First-principles data

Q: What does MS-B86bl give for As_Ge (site 2 of 3) in Ca2Ge4Pt3Zr (space group P-4m2) (12.5% As)?
A: The density of states within about 0.4 eV of the Fermi level is 0.424 states/eV per atom.

Task: estimate the AM05 result for Cr_Mn in MnSe4Yb2 (space group I41/amd) (1 in 4) (remark: 4f moments left out).
Answer: density of states within about 0.4 eV of the Fermi level 0.176 states/eV per atom, spin polarisation near the Fermi level 63.75 %, net spin moment of the cell 19.01 μB and largest spin moment on one atom 4.160 μB